## Ti₂CSb [P6₃/mmc], (0001) facet
r²SCAN results
vacuum work function: 5.29 eV

## ordered Hg₀.₂Cd₀.₈O [I4/m]
r²SCAN results
cell volume per atom: 13.3 Å^3/atom

## Ba₂MnTeO₆ [Fm3̄m]
HSE06 results
theoretical lowest direct bandgap: 2.55 eV
ρ_calc: 6.63 g/cm^3
energy above the lowest-energy combination of other phases: -42 meV atom⁻¹

## SnO2 [Pbcn]
HSE06 results
net magnetic moment μ: 0.00 μB per atom

## Mo2Ni6P3 [Pmmn]
r²SCAN results
theoretical electronic band gap: 0.00 eV

## ScMoB2 [Amm2]
r²SCAN results
theoretical electronic band gap: 0.00 eV

## PdBe₃Cd₄Sn₈P₁₆ [I4̄]
r²SCAN results
ρ_calc: 4.60 g/cm^3
energy above the lowest-energy combination of other phases: 75 meV atom⁻¹
cohesive energy of the solid: 3.30 eV atom⁻¹
DOS at the Fermi level: 0.23 per eV per atom

## GdAsTe [Pnma]
r²SCAN results
net magnetic moment μ: 0.00 μB per atom